Simulation summary

r2SCAN+rVV10 run on PbCdOCl2 (P21/c), (010) surface, 12.0 Å film finished: surface energy γ = 0.35 J m⁻²
GGA-PBEsol run on PdNF (P-1) finished: density of states N(E) averaged over approximately EF ± 0.4 eV = 0.295 states/eV per atom
GGA-PBEsol run on (110) chalcopyrite AlLiTe2 surface, 6.7 Å thick finished: IP = 5.61 eV
r2SCAN+SOC run on (100) Ga2Ru2Sc surface (P4/mbm, No. 127), 7.0 Å thick finished: density of states N(E) averaged over approximately EF ± 0.2 eV = 0.578 states/eV per atom
r2SCAN meta-GGA run on Sr4P2ClBr (P2/m), Ag substituting for Sr (next to 1 Br, 2 Cl and 3 P), 1 in 16 finished: total magnetic moment per cell = 1 μB, largest atomic spin magnetic moment = 0.157 μB
r2SCAN meta-GGA run on In6P2As3Sb (Pmm2), neutral In vacancy (site 4 of 4), 24-atom cell finished: average outward breathing displacement of the defect's nearest neighbours = -0.377 angstrom, maximum host-atom displacement Δr_max = 0.442 angstrom
GGA-PBEsol run on InSc6Mg (P4/mmm, No. 123), Cd(Sc) defect (next to 2 In, 2 Mg and 8 Sc), substitution level 1/24 finished: substitutional energy = -0.29 eV
HSE06 hybrid DFT run on CuAu5Ag (Imm2, No. 44) finished: enthalpy of formation = -0.03 eV atom⁻¹
optPBE-vdW run on AlTa4Ge (P4/mcc, No. 124) finished: density of states N(E) averaged over approximately EF ± 0.4 eV = 0.615 states/eV per atom
GGA-PBEsol run on GaCoRhNb (I-4m2, No. 119) finished: bulk modulus K = 228 GPa
HSE06 hybrid DFT run on V3Cr2Ru (P4/mmm), (101) surface, 8.3 Å film finished: theoretical VBM–CBM gap = 0.00 eV
GGA-PBEsol run on (10-11) Sr4Te3 surface (R-3m, No. 166), 11.9 Å thick finished: theoretical VBM–CBM gap = 0.00 eV
AM05 run on AlIn2Sc3N6 (Amm2, No. 38), Pb(In) defect (site 2 of 2), dopant: Pb, 25% (remark: doubtful) finished: total magnetic moment per cell = 0.312 μB, largest atomic spin magnetic moment = 0.062 μB
r2SCAN meta-GGA run on Fe2AsPSe2 (P2_1, No. 4) finished: hole effective mass (harmonic mean over directions) = 1.463 m_0, ΔH_mix relative to FePSe (P21/c) and FeAsSe (P21/c) = 11.66 meV/atom
r2SCAN meta-GGA run on Pb7Se5Te2 (C2/m, No. 12) finished: unit-cell parameter a = 7.691 angstrom, b = 4.440 angstrom, cell parameter along the c axis = 25.49 angstrom
HSE06 hybrid DFT run on (100) La3GeN surface (P4/mbm, No. 127), 7.0 Å thick finished: theoretical VBM–CBM gap = 0.00 eV
PBEsol+DMFT run on (010) Ga5Co6Fe surface (Cmmm, No. 65), 6.0 Å thick finished: theoretical VBM–CBM gap = 0.00 eV
r2SCAN meta-GGA run on Sc2Al3Ge2, (100) film, about 10 Å thick (on the ordered crystal's own axes), with Mg for the outermost Al finished: work function = 3.39 eV
r2SCAN meta-GGA run on (11-20) NiPt2Co surface (R-3m, No. 166), 8.0 Å thick finished: average distance from each atom to its closest neighbor = 2.528 angstrom, distance between the top and bottom atomic planes of the slab = 6.650 angstrom, shortest interatomic distance = 2.443 angstrom
r2SCAN meta-GGA run on SnW2Te2S2Se2, 2D form finished: density of states N(E) averaged over approximately EF ± 0.4 eV = 0.300 states/eV per atom
r2SCAN+SOC run on Pd3Sb2 (Ibam, No. 72) finished: density of states N(E) averaged over approximately EF ± 0.4 eV = 0.372 states/eV per atom
PET-OMat-S (machine-learned potential) run on Sn2Rh4YCa (P-6m2, No. 187) finished: lowest optical phonon frequency at Γ (imaginary shown as negative) = 54.61 1/cm
TM run on rock-salt GaTe, Sn(Ga) defect, substitution level 1/27 (remark: doubtful) finished: density of states N(E) averaged over approximately EF ± 0.4 eV = 0.487 states/eV per atom
HISS run on (100) Sr3SiCl2 surface (Immm, No. 71), 12.2 Å thick finished: theoretical VBM–CBM gap = 0.67 eV
HSE06 hybrid DFT run on Zn3Cd3S2TeSe3 (Pm, No. 6) (remark: doubtful: it includes the strain energy of another functional's geometry) finished: ΔH_mix relative to Cd3Zn3S2Se4 (Pm) and Cd3Zn3S2Te4 (Pm) = -8.211 meV/atom
HSE06 hybrid DFT run on (010) Sn2Ge3Te5 surface (Cm, No. 8), 4.3 Å thick finished: theoretical VBM–CBM gap = 0.81 eV
SevenNet-l3i5 (machine-learned potential) run on AuRb4ICl2 (P2/m, No. 10), O(Cl) defect (site 2 of 2), substitution level 1/8 finished: substitutional energy = 2.28 eV
OFR2 run on Co3Mo4 (Cmmm, No. 65), C(i)^{0} defect, in the cobalt-rich limit, using a cell of 28 atoms (remark: doubtful: it includes the strain energy of another functional's geometry) finished: formation enthalpy = 0.73 eV
RPA@r2SCAN run on Ni2RhPdAsP (P4mm, No. 99) (remark: doubtful: it includes the strain energy of another functional's geometry) finished: ΔH_mix relative to Rh2Ni2AsP (P4mm) and Pd2Ni2AsP (P4mm) = -1.798 meV/atom
GGA-PBEsol run on Ti3TaC4 (Cmmm, No. 65), Mn(Ti) defect (site 1 of 2), substitution level 1/12 finished: unit-cell parameter a = 6.099 angstrom, b = 8.637 angstrom, cell parameter along the c axis = 3.060 angstrom, ⟨dNN⟩ (dopant site, 6-fold coordination) = 2.114 angstrom, relative change in volume per atom = -1.017 %
DFT-LDA run on (100) Ni5ZrB2 surface (Immm, No. 71), 6.7 Å thick (remark: doubtful: it includes the strain energy of another functional's geometry) finished: surface energy γ = 3.08 J m⁻²
GGA-PBEsol run on V4CaO8 (P1, No. 1), O(i)^{0} defect, 26-atom simulation cell finished: density of states N(E) averaged over approximately EF ± 0.4 eV = 0.496 states/eV per atom, near-EF spin polarization = 61.88 %, total magnetic moment per cell = 9.989 μB, largest atomic spin magnetic moment = 1.221 μB